Simulation summary

the first transition state in the aqueous cleavage of the Si-O bond of SiF3-OB(OH)3⁻ (a cluster model of borosilicate glass) by HF2⁻, 3 further explicit waters, etchant at 1 mol/L, associative path; at this point: Si-F forms
functional: B3LYP-D4/C-PCM
remark: continuum solvation is poor at so high a charge
Si-O distance (bond to the leaving group): 1.569 Å
magnitude of the imaginary frequency: 77 cm-1
Si-F distance (forming bond): 2.631 Å
angle between the forming bond and the bond to the leaving group: 81 degrees

amorphous SiO2 with 4.1 OH per nm², carrying the product of O-H* + Mo(PhEt)2 → O-Mo(PhEt)(PhEt·H)*, reaction Mo(PhEt)(PhEt·H)* + H2 → MoH(PhEt)(PhEt·H)* + H* (with that H on an atom that held the fragment), 1.45 nm² cell, gas at 10 Pa
functional: transition-state theory on r2SCAN+rVV10
remark: not checked against measurements; a lower path may exist; a structure isn't fully relaxed; one patch of a glass that a learned potential made; the precursor's own reaction is doubtful; the saddle covers only part of the step; the slab has a lower form
Arrhenius activation energy of the reaction from the adsorbed state (250 °C): 1.08 eV
log10 of the prefactor of the reaction from the adsorbed state in s⁻¹ (250 °C): 11.3
log10 of the rate constant of the reaction from the adsorbed state in s⁻¹ (250 °C): 0.9
log10 of the forward rate per site in s⁻¹, ignoring the reverse reaction (250 °C): -6.8

bare Ru(0001), reaction [C6H13S]* + HfCp(NMe2)3 → NMe2* + [C6H13S]Hf(C5H5)(NMe2)2 (HfCp(NMe2)3 = (cyclopentadienyl)tris(dimethylamido)hafnium) at a full inhibitor layer of hexanethiol (bound by HexSH → C6H13S* + ½ H2; 5.7 per nm²), 1.57 nm² cell, gas at 10 Pa
functional: transition-state theory on rev-vdW-DF2//r2SCAN+rVV10
remark: not checked against measurements; from a constrained structure, not a true saddle; with estimated vibrations
log10 of the rate constant of the reaction from the adsorbed state in s⁻¹ (250 °C): -85.9

surface decomposition of SiBr4* to SiBr3* + Br* on the Si termination of TaSi2(10-12)
functional: r2SCAN+rVV10//rev-vdW-DF2
remark: the same calculation in rev-vdW-DF2 missed its lab check
activation barrier from the adsorbed reactant: 0.42 eV
energy of the transition state relative to the gas-phase reactant: -0.11 eV